{"formula": "Pt2Cu3 intermetallic", "sg": "R-3m", "case": "with the lattice vectors of Co2Cu3", "xc": "rVV10", "density of states within about 0.2 eV of the Fermi level [states/eV per atom]": 0.372}
{"formula": "CoPtNiGa", "sg": "P4/nmm", "xc": "mBEEF", "density of states within about 0.2 eV of the Fermi level [states/eV per atom]": 0.650, "spin polarisation near the Fermi level [%]": -64.72, "largest spin moment on one atom [μB]": 1.489}